| compound | symmetry | system | theory | remark | result |
|---|---|---|---|---|---|
| hexagonal germania | - | N–N complex (NO–NO), in the q = 0 charge state | r²SCAN | - | mean Bader charge on 2 Ge atoms at 1.9 Å from the defect centre 2.40 e; Bader charge on a single Ge atom at 2.6 Å from the defect centre 2.41 e; Bader charge on a single O atom at 2.7 Å from the defect centre -1.24 e; mean Bader charge on 3 O atoms at 2.9 Å from the defect centre -1.26 e; Bader charge on a single Ge atom at 3.0 Å from the defect centre 2.40 e; mean Bader charge on 2 O atoms at 3.2 Å from the defect centre -1.25 e |
| diamond-cubic Ge | Fd-3m | S on Ge's site next to Sn on Ge's site, at the measured lattice, charge +2 | r²SCAN | - | mean Bader charge on 2 Ge atoms at 3.1 Å from the defect centre 0.21 e; mean Bader charge on the 2 Ge atoms in the lower-valued of 2 groups at 3.2 Å from the defect centre -0.09 e; net Bader charge of one germanium atom located 3.2 Å from the center of the defect, for the higher-valued of 2 kinds of site there 0.22 e; Bader charge on a single Ge atom at 3.3 Å from the defect centre -0.09 e; mean Bader charge on 5 Ge atoms at 4.2 Å from the defect centre 0.00 e; Bader charge on a single Ge atom at 5.0 Å from the defect centre 0.00 e |
| bare Si0.5Ge0.5(100), with buckled dimers (p(2×2)) | - | surface Ge atom (bonded to Si and 2 Ge, and to C of the adsorbate; 0.5 Å below the adsorbate-free surface's top heavy atom) beside intact adsorbed C2H4, coverage 0.82 per nm² | r2SCAN on r2SCAN+rVV10 geometries | one random arrangement of the alloy | Bader charge on Ge in the ground state 0.23 e; Q_Bader of Ge (final state, incl. core-hole charge) -0.17 e |